Within r²SCAN, In$_{5}$Pd$_{2}$La$_{4}$ (P2/m) is found to have a states at the Fermi level per eV per atom of its element (La 5d) of 0.86, a states at the Fermi level per eV per atom of its element (La 4f) of 0.098, a states at the Fermi level per eV per atom of its element (Pd 4d) of 0.10, a states at the Fermi level per eV per atom of its element (In 5s) of 0.040 and a states at the Fermi level per eV per atom of its element (In 5p) of 0.47.
Within r²SCAN, Ag$_{2}$RuLa$_{8}$N (P-1) is found to have a states at the Fermi level per eV per atom of its element (La 5d) of 1.02, a states at the Fermi level per eV per atom of its element (La 4f) of 0.098, a states at the Fermi level per eV per atom of its element (Ru 4d) of 0.32, a states at the Fermi level per eV per atom of its element (Ag 4d) of 0.044 and a states at the Fermi level per eV per atom of its element (N 2p) of 0.11.
Within r²SCAN, Nb$_{4}$Ti$_{2}$C$_{3}$P$_{3}$ (C2/c) is found to have a states at the Fermi level per eV per atom of its element (Ti 3d) of 0.45, a states at the Fermi level per eV per atom of its element (Nb 4d) of 0.40, a states at the Fermi level per eV per atom of its element (C 2p) of 0.048 and a states at the Fermi level per eV per atom of its element (P 3p) of 0.072.
Within r²SCAN, LiIr3 (Imm2) is found to have a states at the Fermi level per eV per atom of its element (Ir 5d) of 0.80.
Within r²SCAN, Y2TaPd9 (P4/mmm) is found to have a states at the Fermi level per eV per atom of its element (Y 4d) of 0.13, a states at the Fermi level per eV per atom of its element (Ta 5d) of 0.33 and a states at the Fermi level per eV per atom of its element (Pd 4d) of 0.032.
Within r²SCAN, CuFe$_{2}$Sc$_{5}$ (I4/mcm) is found to have a states at the Fermi level per eV per atom of its element (Sc 3d) of 0.70, a states at the Fermi level per eV per atom of its element (Fe 3d) of 0.41 and a states at the Fermi level per eV per atom of its element (Cu 3d) of 0.059.
Within r2SCAN+rVV10, Bi3Se2S2 (C2/m) is found to have a states at the Fermi level per eV per atom of its element (Bi 6s) of 0.006, a states at the Fermi level per eV per atom of its element (Bi 6p) of 0.66, a states at the Fermi level per eV per atom of its element (Se 4p) of 0.097 and a states at the Fermi level per eV per atom of its element (S 3p) of 0.091.
InZn$_{4}$Ba$_{5}$ (P4/mmm) was studied in r²SCAN, where its states at the Fermi level per eV per atom of its element (Ba 5d) equals 0.80, its states at the Fermi level per eV per atom of its element (Zn 3d) equals 0.005, its states at the Fermi level per eV per atom of its element (In 5s) equals 0.046 and its states at the Fermi level per eV per atom of its element (In 5p) equals 0.79.